First-principles data

Task: estimate the PBEsol result for ordered Na0.75Li0.25Cl in Pm-3m, #221.
Answer: elastic Debye temperature 332.1 K